r2SCAN+rVV10 gives MgZn2S3 in Cmc21 a shear modulus μ of 28 GPa and an elastic modulus of 75 GPa. DFT-r2SCAN gives the (2 2 1) facet of Sr(NO3)2 (strontium nitrate) in Pa-3, no. 205 a surface energy σ of 0.33 J m-2. RPBE gives the (1 0 0) facet of Ta5Be2As in I4/mcm, no. 140 (slab: large) an oxygen adsorption energy calculated with the RPBE functional of -2.782 eV. DFT-HSE06 gives InV3O9 in P2_1/m, no. 11 a HSE06 Fermi surface complexity factor for electrons of 6.5, an effective mass m* of electrons along the axis of smallest mass from the HSE06 hybrid functional of 0.50 m_0, a largest principal electron effective mass (HSE06) of 42.43 m_0, a smallest HSE06 direct gap between the first and second conduction bands near the band edge of 0.42 eV, an assured Fermi surface complexity factor for electrons from HSE06 of 3.3 and an assured conduction-band density of states effective mass at the HSE06 level of 2.91 m_0. HSEsol gives Sc7In8TiSe16 in C2/m, no. 12 a maximum magnetic moment on an individual atom of 0.84 μB and a J_s of 0.01 T. RPBE gives the (1 1 1) facet of HfZnAl2 in P4/mmm, no. 123 a non-dissociative CO2 adsorption energy with the RPBE functional of -0.48 eV. HSEsol predicts that ordered Mg0.1875Cd0.0625Zn0.75Te in I-4m2, no. 119 has a theoretical band-gap energy of 2.28 eV. DFT-r2SCAN gives the (1 0 3) facet of ThRu2Ge2 in I4/mmm, no. 139 a surface energy σ of 1.54 J m-2. DFT-r2SCAN gives Ca2Mg(PO4)2 in P21/c a formation energy from the elements of -3.04 eV atom⁻¹. DFT-r2SCAN gives the (0 0 1) facet of Hf3HgN in Cmcm, no. 63 a surface energy σ of 1.97 J m-2. DFT-r2SCAN predicts that wakefieldite (yttrium orthovanadate) has a density of 4.24 g/cm^3, an E_hull (compound itself excluded from the hull) of -203 meV per atom and a crystal binding energy relative to isolated atoms of 6.64 eV atom⁻¹. In the lab, it shows a density of 4.23 g/cm³ (single crystal, 300 K). DFT-HSE06 predicts that Au8VO4(AsO4)7 in C2, no. 5 has a theoretical band-gap energy of 3.28 eV.